Simulation summary

According to r2SCAN molecular dynamics, the recoil ejection of MoH from the surface of initially bare Mo(110), then modified (added H: 7.2 per nm²) (kick along the outward normal to the group MoH as a whole with ligands that it shared with its neighbours, which has 10 Mo-Mo, 1 Mo-H and 2 H-Mo bonds to the surface and whose Mo lies 1.11 Å below the highest atom, 0.84 nm² cell at 0 K, one trajectory after a recoil of 8.089 eV, the departing fragment being the kicked atoms with any ligands that hung on them, less any that have broken away) has a greatest force pulling the departing fragment back of 3.09 eV/Å and a rise of the departing fragment at the greatest force of 0.46 Å.

According to r2SCAN molecular dynamics, the recoil ejection of ZnF from the surface of reconstructed amorphous InGaZnO4 with OH, plus 3.4 HF per nm² (collective outward surface-normal recoil of 8.927 eV on ZnF with its co-shared ligands, 3 Zn-O and 1 F-Zn substrate bonds, Zn 1.29 Å below the highest atom, 1.16 nm² cell, 0 K, one trajectory, ejecta = kicked atoms and ligands that came along, less those that separated) (remark: may be off, as the trajectory didn't conserve energy well; a learned potential made the glass) has a greatest force pulling the departing fragment back of 3.30 eV/Å and a rise of the departing fragment at the greatest force of 2.40 Å.

At the r2SCAN molecular dynamics level, the recoil ejection of HfCl from the surface of amorphous HfO2 (6.7 OH per nm²) after substitution of Cl for OH at 5.0 per nm² (HfCl launched outward along the surface normal with 13.25 eV, all its atoms at one velocity, 3 Hf-O and 2 Hf-Cl surface bonds, Hf 2.36 Å below the highest atom, 1.19 nm² cell at 0 K, single run, the outgoing fragment being the kicked atoms with any ligands still hanging on, minus any that broke away) (remark: may be off, as the trajectory didn't conserve energy well; a learned potential made the glass) shows a greatest force pulling the departing fragment back of 7.22 eV/Å and a rise of the departing fragment at the greatest force of 1.04 Å.

According to r2SCAN molecular dynamics, the recoil ejection of AlH from the surface of initially bare Al(111), then modified (added H: 1.2 per nm²) (kick along the outward normal to the group AlH as a whole, which has 9 Al-Al and 2 H-Al bonds to the surface and whose Al lies 0.86 Å below the highest atom, 0.83 nm² cell at 0 K, one trajectory after a recoil of 4.734 eV, the departing fragment being the kicked atoms with any ligands that hung on them, less any that have broken away) has a greatest force pulling the departing fragment back of 1.60 eV/Å and a rise of the departing fragment at the greatest force of 3.58 Å.